Calculated properties

Compound  Space group  Case  Method  Remark  Result  experiment
fluorite-type CuAl2  Fm-3m, No. 225  -  rSCAN  -  N(E) within ~0.2 eV of EF 0.269 states/eV per atom; Fermi velocity averaged over the Fermi surface 11.88 10⁵ m/s  -
WTaS3Se  P3m1, No. 156  -  DFT-LDA  -  N(E) within ~0.2 eV of EF 0.431 states/eV per atom  -
CuSn8Sb  C222  -  r2SCAN meta-GGA  doubtful  N(E) within ~0.2 eV of EF 0.524 states/eV per atom  -
WNbSr2O6  P4/m, No. 83  P = 8 GPa  r2SCAN+rVV10  -  N(E) within ~0.2 eV of EF 0.233 states/eV per atom  -
SnSi3CGe3  Pmm2, No. 25  (001) biaxial strain, ε = -2.4%  DFT (PBEsol)  -  N(E) within ~0.2 eV of EF 0.217 states/eV per atom; elastic strain energy 10.35 meV per atom; ⟨σ∥⟩ (tension positive) -3.590 GPa  -
ScSbSe2Te2  P-6m2, No. 187  -  rSCAN  -  N(E) within ~0.2 eV of EF 0.610 states/eV per atom  -
AgCuIn4  I422  +1% uniaxial strain along [001]  vdW-DF-C09  -  N(E) within ~0.2 eV of EF 0.394 states/eV per atom; elastic strain energy 0.489 meV per atom; uniaxial stress (+ tensile, − compressive) 0.392 GPa  -
MoTiN2  P-6m2, No. 187  -  r2SCAN meta-GGA  -  N(E) within ~0.2 eV of EF 0.273 states/eV per atom; Fermi velocity averaged over the Fermi surface 2.196 10⁵ m/s  -
RuHfSr2O6  I4/m, No. 87  (001) biaxial strain, ε = +2%  DFT (PBE)  -  N(E) within ~0.2 eV of EF 0.271 states/eV per atom; near-EF spin polarization -97.35 %; largest atomic spin magnetic moment 1.410 μ_B  -
InNb2C MAX phase  -  (11-20) biaxial strain, ε = -0.75%  WC  -  N(E) within ~0.2 eV of EF 0.452 states/eV per atom  -
theta-TaN  -  (0001) biaxial strain, ε = -0.5%  DFT (PBEsol)  -  N(E) within ~0.2 eV of EF 0.035 states/eV per atom; elastic strain energy 1.407 meV per atom; ⟨σ∥⟩ (tension positive) -4.242 GPa  -
WVC2  Pmm2, No. 25  (001) biaxial strain, ε = -4.5%  optB88-vdW  -  N(E) within ~0.2 eV of EF 0.625 states/eV per atom; Fermi velocity averaged over the Fermi surface 3.284 10⁵ m/s; elastic strain energy 98.20 meV per atom; ⟨σ∥⟩ (tension positive) -38.33 GPa  -
CaHfAs2  R-3m  -  RPBE  -  N(E) within ~0.2 eV of EF 0.151 states/eV per atom; Fermi velocity averaged over the Fermi surface 6.243 10⁵ m/s  -
Ru2NbTi  Pmma, No. 51  (001) biaxial strain, ε = +1%  DFT (PBE)  -  N(E) within ~0.2 eV of EF 0.701 states/eV per atom; elastic strain energy 2.941 meV per atom; ⟨σ∥⟩ (tension positive) 3.322 GPa  -
ordered Zr0.25Ti0.75Si  Pm, No. 6  P = 2 GPa  MS2  -  N(E) within ~0.2 eV of EF 0.275 states/eV per atom  -
VNb  P21/m  -  r2SCAN meta-GGA  -  N(E) within ~0.2 eV of EF 1.469 states/eV per atom; Fermi velocity averaged over the Fermi surface 3.289 10⁵ m/s  -
BC8 Sn  -  -  DFT (PBEsol)  -  N(E) within ~0.2 eV of EF 0.303 states/eV per atom  -
NiC3Sb4  I-42m, No. 121  P = 4 GPa  rev-vdW-DF2  -  N(E) within ~0.2 eV of EF 0.116 states/eV per atom  -
cubic Laves phase Al2Ca  -  -  AM05  -  N(E) within ~0.2 eV of EF 0.454 states/eV per atom  -
Ni3Pd3CoMn  P-4m2, No. 115  -  SCAN  -  N(E) within ~0.2 eV of EF 0.829 states/eV per atom; near-EF spin polarization -68.08 %; largest atomic spin magnetic moment 4.071 μ_B  -
Pt  Fm-3m  -  MS2  -  N(E) within ~0.2 eV of EF 1.712 states/eV per atom; Fermi velocity averaged over the Fermi surface 4.430 10⁵ m/s  -
IrRu3  Pmm2, No. 25  (010) biaxial strain, ε = -0.75%  LAK  -  N(E) within ~0.2 eV of EF 0.777 states/eV per atom; Fermi velocity averaged over the Fermi surface 6.096 10⁵ m/s  -
NiO  Fm-3m  +2.4% biaxial strain in the (001) plane, other dimensions held  WC  not the ground state; doubtful  N(E) within ~0.2 eV of EF 0.550 states/eV per atom; Fermi velocity averaged over the Fermi surface 2.688 10⁵ m/s; largest atomic spin magnetic moment 1.470 μ_B  unstrained NiO (rock salt, Fm-3m): ordered moment = 2 μB (for Ni)
FeCo  R-3m, No. 166  -  DFT (PBEsol)  doubtful  N(E) within ~0.2 eV of EF 1.340 states/eV per atom; near-EF spin polarization -22.06 %  -